First-principles data

Crystal; Case; Method; Remark; Result
imidazole adsorbed on Ru(0001), with a full layer of H in fcc hollows; coverage 0.99 per nm², intact; r2SCAN+rVV10; -; "net Bader charge of the adsorbate 0.04 e; Φ(with adsorbate) − Φ(without adsorbate) -0.30 eV"
amorphous HfO₂ surface with an OH density of 6.7 nm⁻²; "reaction O-H* + HfCp2Me2 → O-Hf(C5H5)Me2* + CpH (HfCp2Me2 = bis(cyclopentadienyl)dimethylhafnium) at a full inhibitor layer of (dimethylamino)trimethylsilane (bound by SiMe3(NMe2) + H* → SiC3H9* + C2H7N; 2.5 per nm²), less one molecule per cell,, 1.19 nm² cell"; optB88-vdW//r2SCAN+rVV10; "not checked against measurements; from a constrained structure, not a true saddle; one patch of a glass that a learned potential made"; "TS energy relative to separated reactants 1.06 eV; activation energy from the adsorbed state 2.34 eV; change in transition-state energy on inhibition, inhibited minus uninhibited, most favourable site on each surface 1.15 eV"
InGaZnO₄ in the amorphous phase; "Zn atom (bonded to 4 O; to 5 O without the defect; 2.44 Å from the defect) at an O vacancy holding one H (charge +1; as H on metal; the missing O was bonded to 1 In, 1 Ga and 2 Zn; nearest metals Ga at 1.9 Å, Zn at 2.3 Å, Zn at 2.4 Å, In at 2.5 Å and Zn at 3.2 Å)"; r2SCAN; "such values missed their lab check; a learned potential made the glass"; "zinc-67 quadrupolar coupling C_Q -31.0 MHz; η (EFG) 0.79"
amorphous SiO₂ with 4.1 F atoms/nm²; N atom (bonded to 2 C, and to Si of the surface) of intact adsorbed pyridine, coverage 0.69 per nm²; PBEsol ΔSCF on r2SCAN+rVV10 geometries; "its lab check passed, but had no case like this; one small patch, and a learned potential made the glass; the surface is metastable, as it has a lower form"; EB(N 1s) (adsorbate-free surface E_vac = 0, calibrated to one experimental line) 406.27 eV
dissociation of adsorbed H₂O into adsorbed OH and H on Mo(110) with 2.3 preadsorbed Cp ligands per nm²; 1.75 nm² cell; harmonic transition-state theory on optB88-vdW//rev-vdW-DF2; the same calculation in rev-vdW-DF2 missed its lab check on clean surfaces' barriers; "log10(kf/s⁻¹) at 200 °C 10.6; log10(kf/s⁻¹) at 300 °C 11.0; log10(kf/s⁻¹) at 400 °C 11.2; log10 kb (s⁻¹ per site, unit coverages) at 300 °C -1.3"
clean Si(001)-(2×1) apart from the reaction site; "reaction SiH2Cl* → SiH2* + Cl* (decomposition of an adsorbed fragment; the group's Cl moves to a surface Si atom that is three or more bonds from its site, and its Si atom bonds to a surface Si atom that is two bonds from its site) at the two atoms of one dimer (Si-SiH2Cl and Si-Cl), 2.36 nm² cell"; r2SCAN+rVV10; "this method missed its lab check on barriers; a state with two lone dangling bonds may have a lower, spin-polarized form"; "Ea 0.63 eV; reverse activation energy 1.31 eV"